amorphous InGaZnO4, O atom (bonded to 2 In, 1 Ga and 1 Zn; 3.01 Å from the defect) at an O vacancy holding two H (charge 0; as two H on metals; the missing O was bonded to 2 In, 1 Ga and 1 Zn; nearest metals Ga at 2.1 Å, In at 2.2 Å, Zn at 2.3 Å, In at 2.5 Å and Zn at 3.2 Å); LAK on r²SCAN geometries (remark: such values missed their lab check; a learned potential made the glass; the sign means little, as η is near 1); NQCC C_Q for ¹⁷O: -1.75 MHz